* HgGeS [P3m1, no. 156], holes in the valence band: HSE06 with spin–orbit coupling maximum S²σ/τ at room temperature 45 ×10¹⁰ W/(m K² s), maximum S²σ/τ at 600 K 100 ×10¹⁰ W/(m K² s), maximum S²σ/τ at 900 K 160 ×10¹⁰ W/(m K² s)
* CsW2O6 [Fd-3m]: r2SCAN computed E_g (insulating spin channel) 3.50 eV